Simulation summary

| Formula | Symmetry | Case | experiment | Theory | Remark | Electron affinity (EA) [eV] |
|---|---|---|---|---|---|---|
| ordered Sn0.5Ge0.5Se | #26 | isolated sheet, 1 layer | - | rev-vdW-DF2 | doubtful | 3.85 |
| (001) rutile hafnium(IV) oxide surface | #136 | 4.9 Å film | HfO2 (phase not stated): electron affinity 2.5 eV | HSE06@PBE | - | 1.93 |